First-principles data

Compound	Symmetry	System	Method	Remark	Result
AlO4Ta	Cmmm	+3.6% [100]/[001] shear strain	PET-OMAD-S (machine-learned potential)	-	softest optical mode frequency at q = 0 (negative if unstable) 107.0 cm^-1
CoMgO2	R-3m	-	PET-OMat-S (machine-learned potential)	-	K0 145 GPa
AlGaMgO4	Imma	under biaxial strain of +1% in the (001) plane	GGA-PBE	-	direction-averaged hole mass mh (harmonic mean) 1.652 m_0; E(ε) − E(0) 1.234 meV per atom; average in-plane stress (tensile positive) 2.083 GPa
HfN3Nb2	I4/mmm	-	GGA-PBE	-	average volume per atom 11.2 Å^3/atom
PtSn2	Fm-3m	on the lattice of PtGa2	DFT-LDA	-	electronic density of states near the Fermi level (within about 0.2 eV) 0.285 states/eV per atom; average Fermi velocity 8.264 10⁵ m/s
Ruddlesden-Popper Sr2HfO4	I4/mmm	-2% uniaxial strain along [100]	GGA-PBE	-	calculated E_gap 3.79 eV
Al3B2GaN6	P3m1	-	PET-MAD-S 1.6 (machine-learned potential)	without LO-TO splitting	top zone-centre optical mode 1194 cm^-1
Ti4InAlC2	P-6m2	-3% biaxial strain in the (0001) plane	GGA-PBEsol	-	electronic density of states near the Fermi level (within about 0.2 eV) 0.363 states/eV per atom; E(ε) − E(0) 30.09 meV per atom; average in-plane stress (tensile positive) -11.78 GPa
Na2LiSc3S6	P2/m	-	GGA-PBE	-	average distance from the Sc site to its 6 nearest neighbors 2.653 Å
SSn	-	free-standing 2D crystal	r²SCAN	doubtful: it relaxed to a cell whose proportions differ from the given one's by over 8%	softest optical mode frequency at q = 0 (negative if unstable) 62.97 cm^-1
Co3Ni4Pd8Pt	R3m	pressure: 8 GPa	GGA-PBEsol	-	average volume per atom 12.6 Å^3/atom
Al6AsN5	P3m1	-	GGA-PBEsol	-	mass density 3.464 g/cm³; average nearest-neighbour interatomic distance 1.937 Å; lattice parameter along the a axis 3.073 Å; length of lattice vector c 17.99 Å; average distance from the As site to its 4 nearest neighbors 2.940 Å
SSeSn	P-3m1	-	PBE+D3(BJ)	without LO-TO splitting	top zone-centre optical mode 321 cm^-1
MoS4Ta	P-6m2	under biaxial strain of -2.4% in the (0001) plane	PBE+D3(BJ)	-	lattice strain Δd/d0 of the (0001) planes 0.629 %
TiMo3Ge8	Pm	-2% uniaxial strain along [100]	PET-OMAD-S (machine-learned potential)	-	average volume per atom 15.5 Å^3/atom
cubic antiperovskite ClNa3O	-	-	r²SCAN	without LO-TO splitting	top zone-centre optical mode 421 cm^-1